Simulation summary

1. the reaction H2* → 2 H* on Al-terminated Al3Ta(110) precovered with 6.5 I per nm², 1.4 nm² cell: rev-vdW-DF2 (remark: not checked against measurements; the surface itself rearranges; the layer rearranges into a lower form than its reference; the layer has a lower arrangement that the search missed) energy of reaction with all species adsorbed separately -0.25 eV
2. the reaction cyclo[C(CH3)(SiCl3)CHCHCHCH]* → (MeCp)* + SiCl3* on Si-terminated HfSi(210) (axes b < c < a): optB88-vdW//rev-vdW-DF2 (remark: not checked against measurements) energy of reaction with all species adsorbed separately -2.31 eV